Calculated properties

Calculations on tetragonal InFe$_{2}$Co$_{4}$Ge in P4/nmm with WC (remark: doubtful: it includes the strain energy of another functional's geometry) yield a formation energy per atom of -0.07 eV atom⁻¹.